formula  space group  method  second-order elastic constant C$_{11}$ [GPa]  second-order elastic constant C$_{12}$ [GPa]  second-order elastic constant C$_{13}$ [GPa]  second-order elastic constant C$_{33}$ [GPa]  second-order elastic constant C$_{44}$ [GPa]  second-order elastic constant C$_{14}$ [GPa]
GeSi  P-3m1  r2SCAN  178  45.5  27.5  203  49.7  0.9